DFT results

According to HSE06, tetragonal Sc5Ru4Au (P4/mmm) has a calculated electronic band gap of 0.00 eV.
At the MS-PBEl level, monoclinic CaMgLa4Se3S3 (P2/m) shows a formation energy of -1.91 eV/atom.
At the rVV10 level, tetragonal U2Co2Sn (P4/mbm) shows a mean density of states in a window of roughly ±0.4 eV centred on EF of 1.965 states/eV per atom, a spin polarization around the Fermi energy of 51.06 % and a maximum local spin moment of 1.003 μB.
At the r2SCAN+SOC level, the (010) surface of Sc2SbBi (Pbcm) (7.2 Å film) (remark: doubtful: it includes the strain energy of another functional's geometry) shows a surface energy γ of 0.86 J/m2.